Calculated properties

CoPd3Ge2Si2 (Pm) / PET-OMat-S (machine-learned potential) / mean atomic volume 14.9 Å3/atom
In1 Li2 Pb1 (P6$_{3}$/mmc, hexagonal) / PET-OMat-S (machine-learned potential) / mean atomic volume 25.6 Å3/atom
Au2 In1 Sn1 (P4/mmm, tetragonal) / PBEsol / mean atomic volume 20.7 Å3/atom
ordered W$_{0.25}$Mo$_{0.75}$N (P3m1, trigonal), +0.8% (0001) biaxial strain / LDA / mean atomic volume 9.8 Å3/atom
O6 Pb1 Pt2 Sr1 (P-6m2, hexagonal) / SevenNet-l3i5 (machine-learned potential) / mean atomic volume 15.1 Å3/atom
L12 Ni$_{3}$Si, -1% (001) biaxial strain / PET-OMat-S (machine-learned potential) / mean atomic volume 10.6 Å3/atom
Mg2 O3 Zn1 (P-3m1, trigonal), uniaxial [0001] strain of -3% / PBEsol / mean atomic volume 9.3 Å3/atom
Ni1 Pt1 (P-6m2, hexagonal) / PBEsol / mean atomic volume 13.1 Å3/atom